Calculated properties

At the r2SCAN+rVV10 level, the etch step (*Ge)2(*GeH)Ge(OH) + HBr(g) → (*Ge)2(*GeH)GeBr + H2O(g) (HBr replacing OH) on OH/H-terminated Ge(100)-(2×1) (one of each per dimer, all OH on one side of the row) (the Ge whose 1.80 Å bond is severed, initially bonded to O (1.80 Å) and Ge (2.44, 2.45, 2.52 Å), simulation cell of 1.28 nm²) (remark: the saddle covers only a later part of the step) shows a Ge-Br distance at the transition state (a bond that the reaction forms) of 2.61 Å, a O-H distance at the transition state (a bond that the reaction forms) of 0.97 Å, a Br-H distance at the transition state (a bond that the reaction breaks) of 2.44 Å and a Ge-O distance at the transition state (a bond that the reaction breaks) of 2.32 Å.